Relaxed structures from a DFT study of Lu in place of Al at the 180° domain wall on (10-10) in wurtzite AlN

They can include metastable forms and reference structures, such as a clean host or a free molecule. Learned potentials proposed many of the starting structures, and made any amorphous part.

The defect with the wall at one place (Al215LuN216), relaxed in r2SCAN+rVV10:
432
Lattice="14.9181 0 0 0 12.4148 0 -0.0006 1.5534 24.2525" pbc="T T T"
N 2.711 2.242 0.941
Al 4.631 2.242 0.948
N 7.682 2.242 0.941
Al 9.602 2.243 0.948
N 12.656 2.243 0.946
N 2.712 5.347 0.943
Al 4.632 5.346 0.949
N 7.682 5.346 0.942
Al 9.602 5.346 0.949
N 12.654 5.347 0.949
N 2.712 8.449 0.943
Al 4.632 8.449 0.949
N 7.682 8.45 0.942
Al 9.602 8.45 0.949
N 12.654 8.449 0.949
N 2.711 11.554 0.941
Al 4.631 11.554 0.948
N 7.682 11.554 0.941
Al 9.602 11.554 0.948
N 12.656 11.553 0.945
Al 14.575 2.242 0.953
Al 14.574 5.349 0.96
Al 14.573 8.447 0.96
Al 14.575 11.554 0.953
N 0.241 0.691 1.818
Al 2.129 0.691 1.804
N 5.213 0.691 1.815
Al 7.101 0.691 1.803
N 10.185 0.691 1.815
Al 12.073 0.691 1.805
N 0.241 3.794 1.819
Al 2.129 3.794 1.804
N 5.214 3.794 1.815
Al 7.101 3.794 1.804
N 10.185 3.794 1.815
Al 12.072 3.794 1.806
N 0.242 6.898 1.824
Al 2.129 6.898 1.806
N 5.214 6.898 1.816
Al 7.101 6.898 1.804
N 10.184 6.898 1.817
Al 12.071 6.898 1.809
N 0.241 10.002 1.818
Al 2.129 10.002 1.803
N 5.214 10.002 1.815
Al 7.101 10.002 1.803
N 10.185 10.002 1.815
Al 12.072 10.002 1.806
N 2.72 0.691 3.602
Al 4.616 0.691 3.61
N 7.692 0.691 3.602
Al 9.588 0.691 3.61
N 12.665 0.691 3.604
Al 14.561 0.691 3.611
N 2.72 3.794 3.603
Al 4.616 3.794 3.61
N 7.692 3.794 3.603
Al 9.588 3.794 3.61
N 12.665 3.794 3.605
Al 14.561 3.794 3.612
N 2.721 6.898 3.604
Al 4.617 6.898 3.611
N 7.692 6.898 3.603
Al 9.587 6.898 3.611
N 12.664 6.898 3.606
Al 14.561 6.898 3.615
N 2.721 10.002 3.602
Al 4.616 10.002 3.61
N 7.692 10.002 3.602
Al 9.588 10.002 3.61
N 12.665 10.002 3.604
Al 14.561 10.003 3.611
N 0.234 2.242 4.498
Al 2.13 2.243 4.49
N 5.207 2.243 4.497
Al 7.102 2.243 4.49
N 10.178 2.243 4.498
Al 12.074 2.243 4.491
N 0.234 5.346 4.499
Al 2.13 5.346 4.49
N 5.207 5.346 4.498
Al 7.102 5.346 4.49
N 10.178 5.346 4.498
Al 12.074 5.346 4.492
N 0.234 8.451 4.497
Al 2.13 8.45 4.489
N 5.207 8.45 4.497
Al 7.102 8.45 4.49
N 10.178 8.45 4.497
Al 12.074 8.451 4.491
N 0.234 11.554 4.497
Al 2.13 11.554 4.489
N 5.206 11.554 4.497
Al 7.102 11.554 4.49
N 10.178 11.554 4.497
Al 12.074 11.554 4.491
N 2.728 2.243 6.284
Al 4.615 2.243 6.296
N 7.699 2.243 6.285
Al 9.586 2.243 6.296
N 12.672 2.243 6.286
Al 14.56 2.243 6.296
N 2.729 5.346 6.284
Al 4.615 5.346 6.296
N 7.699 5.346 6.285
Al 9.586 5.346 6.297
N 12.672 5.347 6.286
Al 14.56 5.347 6.296
N 2.729 8.45 6.282
Al 4.616 8.45 6.295
N 7.699 8.45 6.285
Al 9.586 8.45 6.296
N 12.672 8.45 6.284
Al 14.56 8.451 6.293
N 2.729 11.554 6.284
Al 4.615 11.554 6.296
N 7.699 11.554 6.285
Al 9.586 11.554 6.296
N 12.672 11.554 6.285
Al 14.56 11.553 6.295
Al 2.145 0.691 7.15
Al 2.146 6.899 7.148
Al 2.146 10.002 7.148
N 0.226 0.69 7.153
N 5.197 0.691 7.158
Al 7.116 0.691 7.152
N 10.168 0.691 7.157
Al 12.088 0.691 7.152
N 0.226 3.795 7.154
Al 2.145 3.795 7.15
N 5.197 3.794 7.158
Al 7.117 3.795 7.152
N 10.168 3.795 7.158
Al 12.088 3.795 7.152
N 0.226 6.9 7.152
N 5.197 6.899 7.158
Al 7.117 6.899 7.152
N 10.168 6.899 7.157
Al 12.087 6.899 7.151
N 0.227 10.001 7.152
N 5.197 10.002 7.158
Al 7.117 10.002 7.152
N 10.167 10.002 7.157
Al 12.087 10.001 7.151
Al 0.322 0.689 9.029
N 2.242 0.69 9.028
Al 5.295 0.691 9.036
N 7.215 0.691 9.03
Al 10.267 0.691 9.035
N 12.186 0.69 9.029
Al 0.322 3.797 9.029
N 2.243 3.796 9.028
Al 5.295 3.795 9.036
N 7.215 3.795 9.03
Al 10.267 3.795 9.035
N 12.186 3.796 9.029
Al 0.324 6.903 9.026
N 2.244 6.901 9.026
Al 5.296 6.9 9.035
N 7.215 6.899 9.03
Al 10.266 6.899 9.035
N 12.185 6.901 9.027
Al 0.324 9.998 9.027
N 2.244 10.001 9.026
Al 5.296 10.001 9.035
N 7.215 10.002 9.03
Al 10.266 10.001 9.035
N 12.185 10 9.027
Al 2.823 2.243 9.89
N 4.711 2.243 9.903
Al 7.797 2.243 9.892
N 9.684 2.243 9.902
Al 12.769 2.243 9.889
N 14.656 2.243 9.889
Al 2.826 5.349 9.888
N 4.713 5.348 9.902
Al 7.796 5.348 9.892
N 9.682 5.348 9.901
Al 12.768 5.35 9.887
N 14.656 5.354 9.886
Al 2.825 8.45 9.892
N 4.713 8.45 9.905
Al 7.796 8.45 9.894
N 9.683 8.45 9.904
Al 12.768 8.45 9.891
N 14.657 8.45 9.9
N 14.656 11.547 9.886
Al 2.826 11.553 9.888
N 4.713 11.553 9.902
Al 7.796 11.553 9.892
N 9.682 11.553 9.901
Al 12.768 11.551 9.887
Al 0.334 2.243 11.681
N 2.232 2.243 11.689
Al 5.311 2.243 11.696
N 7.204 2.243 11.691
Al 10.283 2.243 11.695
N 12.179 2.243 11.689
Al 5.311 5.349 11.695
N 7.205 5.349 11.691
Al 10.281 5.349 11.694
Al 0.341 5.361 11.672
N 2.236 5.351 11.686
N 12.174 5.353 11.683
Al 0.338 8.451 11.694
N 2.233 8.451 11.691
Al 5.311 8.451 11.698
N 7.205 8.451 11.692
Al 10.283 8.451 11.697
N 12.178 8.451 11.689
Al 0.341 11.54 11.672
N 12.174 11.548 11.683
N 2.236 11.55 11.686
Al 5.311 11.552 11.695
N 7.205 11.552 11.691
Al 10.281 11.552 11.694
N 14.662 3.817 12.536
N 14.662 13.084 12.536
Al 2.823 3.797 12.578
N 4.722 3.797 12.586
Al 7.793 3.796 12.582
N 9.688 3.796 12.581
Al 12.763 3.803 12.572
Al 2.821 6.899 12.585
N 4.719 6.899 12.589
Al 7.792 6.9 12.587
N 9.691 6.9 12.588
Al 12.765 6.9 12.583
N 14.665 6.9 12.584
Al 2.821 10.002 12.585
N 4.719 10.002 12.589
Al 7.792 10.002 12.587
N 9.691 10.002 12.588
Al 12.765 10.002 12.583
N 14.665 10.001 12.584
Al 2.823 13.104 12.578
N 4.722 13.104 12.586
Al 7.793 13.105 12.582
N 9.688 13.105 12.581
Al 12.763 13.099 12.572
Al 0.332 3.815 14.315
Al 0.332 13.086 14.315
N 2.235 3.795 14.374
Al 5.324 3.8 14.375
N 7.219 3.797 14.379
Al 10.267 3.804 14.374
N 12.155 3.815 14.362
Al 0.335 6.899 14.377
N 2.234 6.897 14.38
Al 5.308 6.899 14.382
N 7.204 6.901 14.38
Al 10.282 6.902 14.38
N 12.18 6.902 14.377
Al 0.335 10.002 14.377
N 2.234 10.004 14.38
Al 5.308 10.002 14.382
N 7.203 10.001 14.38
Al 10.282 10 14.38
N 12.18 10 14.377
N 2.235 13.107 14.374
Al 5.324 13.102 14.375
N 7.219 13.104 14.379
Al 10.267 13.097 14.374
N 12.155 13.087 14.362
N 14.589 2.243 15.04
Al 12.728 2.243 15.212
Al 2.87 2.243 15.253
N 4.757 2.243 15.258
Al 7.799 2.243 15.281
N 9.707 2.243 15.281
Al 2.824 5.345 15.278
N 4.725 5.345 15.28
Al 12.759 5.348 15.275
N 14.665 5.342 15.279
Al 7.795 5.352 15.275
N 9.687 5.353 15.275
Al 2.822 8.451 15.276
N 4.719 8.451 15.278
Al 7.793 8.451 15.277
N 9.691 8.451 15.278
Al 12.766 8.451 15.277
N 14.667 8.451 15.275
Al 7.795 11.549 15.275
N 9.686 11.548 15.275
Al 2.824 11.556 15.278
N 4.725 11.556 15.28
Al 12.759 11.553 15.276
N 14.665 11.559 15.279
Lu 0.27 2.243 17.067
N 2.414 2.244 17.07
Al 5.298 2.244 17.072
N 7.208 2.244 17.071
Al 10.31 2.244 17.071
N 12.251 2.244 17.07
N 2.236 5.349 17.073
N 7.219 5.35 17.07
Al 0.333 5.403 17.085
Al 5.325 5.354 17.071
Al 10.267 5.357 17.067
N 12.155 5.368 17.062
Al 0.341 8.451 17.069
N 2.239 8.451 17.069
Al 5.308 8.451 17.071
N 7.205 8.451 17.07
Al 10.278 8.451 17.071
N 12.172 8.451 17.067
Al 0.333 11.498 17.085
Al 5.325 11.548 17.071
Al 10.267 11.545 17.067
N 12.155 11.533 17.062
N 2.236 11.553 17.073
N 7.219 11.552 17.07
Al 2.871 3.814 17.979
N 4.757 3.812 17.979
Al 7.8 3.792 17.966
N 9.707 3.792 17.967
Al 12.729 3.848 18
Al 2.827 6.902 17.969
N 4.724 6.901 17.969
Al 7.795 6.903 17.97
N 9.688 6.903 17.973
Al 12.765 6.908 17.968
N 14.662 6.936 17.976
Al 2.827 10 17.969
N 4.724 10.001 17.969
Al 7.795 9.999 17.97
N 9.688 9.998 17.973
Al 12.765 9.994 17.968
N 14.662 9.966 17.976
Al 2.871 13.087 17.979
N 4.757 13.089 17.979
Al 7.8 13.11 17.966
N 9.707 13.11 17.967
Al 12.729 13.054 18
N 14.59 3.991 18.087
N 14.59 12.911 18.087
Al 0.331 3.838 19.815
N 2.236 3.8 19.764
Al 5.323 3.799 19.77
N 7.22 3.797 19.764
Al 10.266 3.797 19.775
N 12.156 3.8 19.788
Al 0.33 6.906 19.772
N 2.233 6.899 19.762
Al 5.308 6.901 19.765
N 7.205 6.901 19.762
Al 10.28 6.9 19.765
N 12.179 6.9 19.763
Al 0.33 9.996 19.772
N 2.233 10.003 19.762
Al 5.308 10.002 19.765
N 7.205 10.001 19.762
Al 10.28 10.002 19.765
N 12.179 10.002 19.763
Al 0.331 13.064 19.815
N 2.236 13.102 19.764
Al 5.323 13.103 19.77
N 7.22 13.105 19.764
Al 10.266 13.105 19.775
N 12.156 13.102 19.788
Al 2.827 2.244 20.651
N 4.725 2.244 20.656
Al 7.799 2.244 20.658
N 9.687 2.244 20.666
Al 12.763 2.244 20.658
N 14.665 2.244 20.659
N 4.723 5.349 20.662
Al 2.828 5.352 20.658
Al 7.798 5.352 20.656
N 9.689 5.353 20.663
Al 12.768 5.354 20.667
N 14.663 5.375 20.706
Al 2.823 8.451 20.654
N 4.718 8.451 20.659
Al 7.798 8.451 20.654
N 9.693 8.451 20.661
Al 12.771 8.451 20.658
N 14.665 8.451 20.672
N 9.689 11.549 20.663
Al 12.768 11.548 20.667
N 14.663 11.527 20.706
Al 2.828 11.551 20.658
N 4.723 11.553 20.662
Al 7.798 11.55 20.656
N 2.227 2.244 22.446
N 7.197 2.244 22.449
N 7.198 5.348 22.449
N 2.227 8.451 22.449
N 7.198 8.451 22.447
N 7.198 11.554 22.449
Al 0.337 2.244 22.464
Al 5.31 2.244 22.459
Al 10.284 2.244 22.462
N 12.172 2.244 22.455
N 2.229 5.35 22.453
Al 5.311 5.349 22.461
Al 10.282 5.349 22.462
Al 0.341 5.358 22.485
N 12.168 5.351 22.459
Al 0.338 8.451 22.468
Al 5.311 8.451 22.458
Al 10.283 8.451 22.46
N 12.171 8.451 22.452
Al 0.341 11.544 22.485
N 2.229 11.553 22.453
Al 5.311 11.554 22.461
Al 10.282 11.553 22.462
N 12.168 11.551 22.459
Al 2.81 3.795 23.317
N 4.729 3.796 23.322
Al 7.781 3.796 23.316
N 9.7 3.796 23.323
Al 12.755 3.797 23.32
N 14.676 3.796 23.329
Al 2.812 6.901 23.319
N 4.731 6.901 23.324
Al 7.781 6.9 23.317
N 9.699 6.901 23.324
Al 12.755 6.902 23.324
N 14.676 6.906 23.341
Al 2.812 10.001 23.319
N 4.731 10.002 23.324
Al 7.781 10.002 23.317
N 9.699 10.002 23.324
Al 12.756 10.001 23.324
N 14.676 9.996 23.341
Al 2.81 13.107 23.316
N 4.729 13.107 23.322
Al 7.781 13.107 23.316
N 9.7 13.106 23.323
Al 12.755 13.105 23.32
N 14.676 13.107 23.329

The defect with the wall at one place (Al215LuN216), relaxed in r2SCAN+rVV10:
432
Lattice="14.9181 0 0 0 12.4148 0 -0.0006 1.5534 24.2525" pbc="T T T"
N 2.725 2.245 0.936
Al 4.644 2.243 0.943
N 7.696 2.243 0.939
Al 9.614 2.244 0.944
N 12.667 2.244 0.935
Al 14.587 2.247 0.935
N 2.725 5.344 0.936
Al 4.644 5.345 0.943
N 7.695 5.346 0.939
Al 9.614 5.345 0.944
N 12.667 5.345 0.935
Al 14.587 5.342 0.935
N 2.724 8.449 0.938
Al 4.643 8.449 0.944
N 7.696 8.45 0.939
Al 9.615 8.45 0.945
N 12.668 8.449 0.937
Al 14.589 8.448 0.938
N 2.724 11.554 0.938
Al 4.643 11.554 0.944
N 7.696 11.554 0.939
Al 9.615 11.553 0.945
N 12.668 11.555 0.937
Al 14.589 11.556 0.938
N 0.254 0.698 1.794
Al 2.142 0.694 1.796
N 5.228 0.692 1.81
Al 7.115 0.692 1.801
N 10.197 0.692 1.811
Al 12.084 0.692 1.797
N 0.253 3.794 1.809
Al 2.142 3.794 1.8
N 5.227 3.794 1.812
Al 7.114 3.794 1.802
N 10.198 3.794 1.813
Al 12.085 3.794 1.801
N 0.254 6.891 1.795
Al 2.142 6.895 1.796
N 5.228 6.897 1.81
Al 7.115 6.897 1.801
N 10.197 6.897 1.811
Al 12.084 6.896 1.797
N 0.254 10.002 1.798
Al 2.141 10.002 1.798
N 5.226 10.002 1.811
Al 7.114 10.002 1.801
N 10.199 10.002 1.812
Al 12.087 10.002 1.799
N 2.736 0.697 3.592
Al 4.629 0.693 3.603
N 7.705 0.693 3.6
Al 9.599 0.693 3.604
N 12.674 0.695 3.595
Al 14.569 0.705 3.581
N 2.732 3.795 3.598
Al 4.627 3.795 3.606
N 7.705 3.795 3.601
Al 9.6 3.794 3.607
N 12.677 3.795 3.6
Al 14.572 3.795 3.603
N 2.736 6.892 3.592
Al 4.629 6.896 3.603
N 7.705 6.896 3.6
Al 9.599 6.896 3.604
N 12.674 6.894 3.595
Al 14.569 6.883 3.581
N 2.732 10.002 3.597
Al 4.627 10.002 3.604
N 7.706 10.002 3.599
Al 9.599 10.002 3.605
N 12.678 10.002 3.598
Al 14.577 10.002 3.59
N 0.248 8.428 4.445
N 0.248 11.576 4.444
N 0.245 2.244 4.493
Al 2.146 2.244 4.492
N 5.219 2.244 4.497
Al 7.118 2.244 4.495
N 10.191 2.243 4.498
Al 12.089 2.243 4.494
N 0.245 5.345 4.493
Al 2.146 5.345 4.492
N 5.219 5.345 4.497
Al 7.118 5.346 4.495
N 10.191 5.346 4.498
Al 12.089 5.346 4.495
Al 2.147 8.443 4.481
N 5.222 8.449 4.49
Al 7.117 8.449 4.49
N 10.188 8.448 4.495
Al 12.087 8.448 4.487
Al 2.147 11.561 4.481
N 5.222 11.554 4.49
Al 7.117 11.555 4.49
N 10.188 11.556 4.495
Al 12.087 11.556 4.487
Al 14.578 8.43 6.224
Al 14.578 11.574 6.224
N 2.73 2.246 6.286
Al 4.628 2.245 6.289
N 7.706 2.245 6.289
Al 9.603 2.243 6.291
N 12.677 2.241 6.289
Al 14.575 2.243 6.286
N 2.73 5.344 6.286
Al 4.628 5.344 6.289
N 7.706 5.345 6.289
Al 9.603 5.346 6.291
N 12.677 5.348 6.289
Al 14.576 5.346 6.286
N 2.755 8.43 6.271
Al 4.643 8.441 6.283
N 7.691 8.448 6.288
Al 9.586 8.446 6.284
N 12.675 8.451 6.283
N 2.755 11.574 6.271
Al 4.643 11.563 6.283
N 7.691 11.556 6.287
Al 9.586 11.558 6.284
N 12.675 11.554 6.283
N 0.322 10.002 6.949
Al 2.182 10.002 7.121
N 0.245 0.686 7.188
Al 2.151 0.693 7.184
N 5.223 0.697 7.184
Al 7.115 0.696 7.184
N 10.185 0.689 7.189
Al 12.087 0.689 7.186
N 0.243 3.795 7.184
Al 2.144 3.795 7.186
N 5.219 3.795 7.187
Al 7.117 3.795 7.186
N 10.191 3.795 7.187
Al 12.088 3.795 7.185
N 0.245 6.904 7.188
Al 2.151 6.897 7.184
N 5.223 6.892 7.184
Al 7.115 6.893 7.184
N 10.185 6.901 7.189
Al 12.087 6.901 7.187
N 5.203 10.002 7.19
Al 7.11 10.002 7.19
N 10.153 10.002 7.167
Al 12.04 10.002 7.162
N 2.755 0.712 8.971
Al 4.643 0.701 8.976
N 7.69 0.694 8.979
Al 9.585 0.698 8.98
N 12.674 0.693 8.982
Al 14.578 0.747 8.995
N 2.738 3.795 8.976
Al 4.632 3.795 8.98
N 7.705 3.795 8.979
Al 9.602 3.795 8.98
N 12.671 3.795 8.977
Al 14.569 3.795 8.978
Al 14.578 6.842 8.995
N 2.755 6.878 8.971
Al 4.643 6.889 8.976
N 7.69 6.896 8.979
Al 9.585 6.892 8.98
N 12.674 6.897 8.982
N 2.659 10.002 8.979
Al 4.6 10.002 8.98
N 7.702 10.002 8.98
Al 9.611 10.002 8.98
N 12.496 10.002 8.979
Lu 14.641 10.002 8.976
N 5.222 2.247 9.882
Al 7.115 2.247 9.879
N 10.186 2.244 9.878
Al 12.083 2.246 9.878
N 0.248 2.28 9.885
Al 2.145 2.252 9.877
N 0.248 5.31 9.885
Al 2.145 5.338 9.877
N 5.222 5.343 9.882
Al 7.115 5.343 9.879
N 10.186 5.345 9.878
Al 12.083 5.344 9.878
Al 2.181 8.398 9.909
N 10.153 8.434 9.888
Al 12.039 8.432 9.888
N 5.203 8.454 9.876
Al 7.11 8.454 9.874
Al 2.181 11.607 9.909
N 5.203 11.55 9.876
Al 7.11 11.551 9.874
N 10.153 11.571 9.888
Al 12.039 11.573 9.888
N 0.321 8.254 9.996
N 0.321 11.75 9.996
N 2.731 2.244 11.672
Al 4.63 2.244 11.674
N 7.705 2.245 11.671
Al 9.602 2.244 11.673
N 12.677 2.243 11.67
Al 14.58 2.25 11.681
N 2.731 5.346 11.672
Al 4.63 5.346 11.674
N 7.705 5.346 11.671
Al 9.602 5.346 11.673
N 12.677 5.347 11.67
Al 14.58 5.34 11.681
N 2.754 8.446 11.697
Al 4.643 8.449 11.684
N 7.69 8.45 11.673
Al 9.587 8.447 11.679
N 12.675 8.446 11.672
Al 14.579 8.408 11.724
N 2.754 11.559 11.697
Al 4.644 11.556 11.684
N 7.69 11.556 11.673
Al 9.587 11.558 11.679
N 12.675 11.559 11.672
Al 14.579 11.597 11.724
N 0.245 3.795 12.581
Al 2.139 3.795 12.567
N 5.216 3.795 12.57
Al 7.111 3.795 12.562
N 10.192 3.795 12.568
Al 12.087 3.795 12.563
N 0.247 6.87 12.615
Al 2.142 6.892 12.576
N 5.22 6.893 12.572
Al 7.112 6.894 12.565
N 10.187 6.897 12.57
Al 12.082 6.895 12.567
N 0.245 10.002 12.568
Al 2.147 10.002 12.567
N 5.223 10.002 12.575
Al 7.111 10.002 12.567
N 10.184 10.002 12.565
Al 12.083 10.002 12.56
N 0.247 13.135 12.615
Al 2.141 13.113 12.576
N 5.22 13.112 12.572
Al 7.112 13.111 12.565
N 10.187 13.108 12.57
Al 12.082 13.11 12.567
N 2.738 3.795 14.361
Al 4.627 3.795 14.369
N 7.711 3.795 14.355
Al 9.599 3.795 14.367
N 12.683 3.795 14.358
Al 14.572 3.795 14.377
N 2.742 6.895 14.368
Al 4.628 6.897 14.371
N 7.712 6.898 14.358
Al 9.599 6.898 14.37
N 12.68 6.897 14.362
Al 14.568 6.888 14.394
N 2.737 10.003 14.364
Al 4.626 10.003 14.371
N 7.713 10.003 14.358
Al 9.6 10.003 14.367
N 12.683 10.003 14.355
Al 14.572 10.003 14.373
N 2.742 13.11 14.368
Al 4.628 13.108 14.371
N 7.712 13.107 14.358
Al 9.599 13.107 14.37
N 12.68 13.108 14.362
Al 14.568 13.117 14.394
Al 2.154 2.246 15.233
N 5.21 2.245 15.233
Al 7.129 2.244 15.225
N 10.179 2.245 15.232
Al 12.097 2.245 15.228
N 0.234 2.25 15.25
N 0.234 5.34 15.25
Al 2.154 5.345 15.233
N 5.21 5.345 15.232
Al 7.129 5.346 15.225
N 10.179 5.346 15.232
Al 12.097 5.345 15.228
Al 2.155 8.449 15.229
N 0.234 8.451 15.237
N 5.209 8.45 15.231
Al 7.129 8.451 15.225
N 10.18 8.451 15.23
Al 12.099 8.451 15.225
N 0.234 11.555 15.238
Al 2.155 11.556 15.229
N 5.209 11.555 15.231
Al 7.129 11.555 15.225
N 10.18 11.554 15.23
Al 12.099 11.554 15.225
Al 0.337 2.246 17.121
N 2.257 2.244 17.11
Al 5.308 2.244 17.11
N 7.228 2.244 17.103
Al 10.278 2.244 17.11
N 12.198 2.244 17.105
Al 0.337 5.345 17.121
N 2.256 5.346 17.11
Al 5.308 5.347 17.11
N 7.228 5.347 17.103
Al 10.278 5.347 17.11
N 12.198 5.347 17.105
Al 0.335 8.452 17.114
N 2.254 8.451 17.107
Al 5.308 8.451 17.109
N 7.228 8.451 17.103
Al 10.28 8.451 17.109
N 12.199 8.451 17.103
Al 0.335 11.554 17.114
N 2.255 11.555 17.107
Al 5.308 11.555 17.109
N 7.228 11.555 17.103
Al 10.28 11.555 17.109
N 12.2 11.555 17.103
Al 2.84 3.795 17.97
N 4.726 3.795 17.978
Al 7.809 3.795 17.965
N 9.696 3.795 17.977
Al 12.781 3.795 17.967
N 14.668 3.795 17.986
Al 2.838 6.899 17.967
N 4.726 6.899 17.976
Al 7.809 6.899 17.965
N 9.697 6.9 17.976
Al 12.781 6.899 17.965
N 14.669 6.9 17.979
Al 2.837 10.003 17.966
N 4.725 10.003 17.976
Al 7.809 10.003 17.964
N 9.697 10.003 17.976
Al 12.781 10.003 17.965
N 14.669 10.003 17.979
Al 2.838 13.106 17.968
N 4.725 13.106 17.977
Al 7.809 13.106 17.965
N 9.697 13.106 17.976
Al 12.781 13.107 17.965
N 14.669 13.106 17.98
Al 0.349 3.795 19.776
N 2.246 3.795 19.767
Al 5.323 3.795 19.772
N 7.218 3.795 19.764
Al 10.293 3.796 19.772
N 12.189 3.795 19.765
Al 0.349 6.9 19.772
N 2.245 6.9 19.765
Al 5.322 6.9 19.771
N 7.218 6.899 19.764
Al 10.294 6.9 19.771
N 12.19 6.9 19.763
Al 0.349 10.003 19.773
N 2.245 10.003 19.765
Al 5.322 10.003 19.771
N 7.218 10.003 19.763
Al 10.294 10.003 19.771
N 12.19 10.003 19.763
Al 0.349 13.106 19.773
N 2.245 13.106 19.766
Al 5.322 13.107 19.771
N 7.218 13.107 19.764
Al 10.294 13.106 19.771
N 12.19 13.106 19.764
Al 2.836 2.243 20.653
N 4.732 2.243 20.659
Al 7.808 2.244 20.652
N 9.703 2.243 20.659
Al 12.78 2.244 20.651
N 14.676 2.243 20.66
Al 2.836 5.348 20.652
N 4.732 5.348 20.659
Al 7.808 5.348 20.651
N 9.703 5.348 20.658
Al 12.78 5.348 20.65
N 14.676 5.348 20.658
Al 2.836 8.451 20.652
N 4.732 8.451 20.659
Al 7.808 8.451 20.651
N 9.703 8.451 20.658
Al 12.78 8.451 20.651
N 14.676 8.451 20.659
Al 2.836 11.555 20.653
N 4.732 11.555 20.659
Al 7.808 11.555 20.651
N 9.704 11.555 20.659
Al 12.78 11.555 20.651
N 14.676 11.555 20.659
N 2.238 2.244 22.448
N 7.211 2.244 22.447
N 12.181 2.244 22.445
N 2.238 5.348 22.446
N 7.211 5.348 22.446
N 12.181 5.348 22.444
N 2.238 8.451 22.447
N 7.211 8.451 22.446
N 12.181 8.451 22.445
N 2.238 11.555 22.447
N 7.211 11.555 22.447
N 12.182 11.555 22.445
Al 0.35 2.244 22.457
Al 5.324 2.244 22.458
Al 10.294 2.244 22.458
Al 0.35 5.348 22.454
Al 5.324 5.348 22.457
Al 10.294 5.348 22.457
Al 0.35 8.451 22.456
Al 5.324 8.451 22.457
Al 10.294 8.451 22.457
Al 0.35 11.555 22.457
Al 5.324 11.555 22.458
Al 10.295 11.555 22.457
Al 2.823 3.797 23.312
N 4.742 3.796 23.318
Al 7.793 3.796 23.313
N 9.713 3.796 23.319
Al 12.764 3.796 23.31
N 14.684 3.798 23.313
Al 2.823 6.899 23.312
N 4.743 6.899 23.318
Al 7.793 6.899 23.313
N 9.713 6.899 23.319
Al 12.764 6.899 23.31
N 14.683 6.898 23.313
Al 2.822 10.003 23.313
N 4.742 10.003 23.319
Al 7.793 10.003 23.314
N 9.713 10.003 23.32
Al 12.765 10.003 23.311
N 14.684 10.002 23.315
Al 2.822 13.107 23.313
N 4.742 13.107 23.319
Al 7.793 13.107 23.314
N 9.713 13.107 23.32
Al 12.765 13.107 23.311
N 14.684 13.107 23.315
